freestanding (100)-oriented Hf0.5Zr0.5O2 thin film 4 cation layers thick, cut from the ferroelectric orthorhombic Pca2_1 phase, polar axis c, Hf and Zr in alternate planes, in-plane lattice relaxed, with areas as cut, bare, faces named by its polarization as cut
functional: HSE06 on r2SCAN+rVV10 geometries
remark: not checked against measurements; the film left that phase as it relaxed, and what it became depends on the search
surface excess energy per unit area relative to the parent crystal, averaged over both sides: 0.818 J/m²
energy above the bulk monoclinic (P21/c) polymorph: 392.1 meV per cation